Computed values

PET-OMat-S+D3(BJ) (machine-learned potential) run on nevskite (bismuth monoselenide) [P-3m1, trigonal] finished: formation energy = -0.32 eV atom⁻¹ [experimental value: formation enthalpy = -48.1 kJ/mol (298.15 K, direct synthesis calorimetry)]
PET-MAD-S 1.6 (machine-learned potential) run on MoWS6 [P4mm, tetragonal] (remark: doubtful: it relaxed to a cell whose proportions differ from the given one's by over 8%; without LO-TO splitting) finished: highest Γ-point phonon frequency = 531 cm⁻¹
PBE+D3(BJ) run on MoWS4 [Pmma, orthorhombic], at p = 3 GPa finished: effective mass of electrons = 0.56 mₑ
PET-OMAD-S (machine-learned potential) run on Si6C5Ge [Cm, monoclinic], ε_biax = +1.2% in the (001) plane finished: volume = 11.9 Å³/atom
DFT (PBEsol) run on Nb3TaC4 [C2/m, monoclinic] finished: ρ_calc = 9.584 g/cc, average nearest-neighbour interatomic distance = 2.218 Å, lattice parameter along the a axis = 10.43 Å, b-axis lattice constant = 3.144 Å, cell length c = 5.448 Å, interaxial angle β in the conventional cell = 100.0 degrees
revTPSS run on In2SeS [Pm, monoclinic] finished: theoretical min. direct gap = 0.663 eV
rigid-ion Morse (force field) run on GeSiO4 [Cmmm], +2% biaxial strain in the (001) plane finished: ΔE vs. the undeformed cell = 9.561 meV/atom, average in-plane stress (tensile positive) = 8.111 GPa
DFT (LDA) run on Mo4SeTe7 [Pm, monoclinic] finished: theoretical min. direct gap = 0.773 eV
optB88-vdW run on osbornite (titanium(III) nitride), +1% [111] uniaxial strain finished: near-Fermi-level density of states (DOS, window half-width ≈ 0.2 eV) = 0.435 states/eV per atom, average electron speed at the Fermi level = 6.825 10⁵ m/s
PET-MAD-S 1.6 (machine-learned potential) run on In2GaAlSe6, sheet, +1.5% biaxial strain in its plane finished: ΔE vs. the undeformed cell = 2.248 meV/atom, avg. in-plane σ2D (tension > 0) = 0.509 N/m
revPBE+D3(BJ) run on Ga4InP2Sb3 [R3m, rhombohedral] finished: volume = 26.1 Å³/atom
DFT (PBE) run on Sn2Ge3SiN8 [Pm, monoclinic] finished: smallest first-neighbour distance of tin = 1.991 Å, longest Sn bond length in the first coordination shell = 2.110 Å